Simulation summary

Cs$_5$AgS$_3$ in P-62m, #189 was studied in PET-OMAD-S+D3(BJ) (machine-learned potential), where its bulk modulus equals 16 GPa.